First-principles data

Within DFT (LDA), InGa2Al2P3Sb2 (Cm) is found to have an alloy formation enthalpy from the Imm2 parent compounds Ga3Al2P3Sb2 and In3Al2P3Sb2 of 10.25 meV atom⁻¹.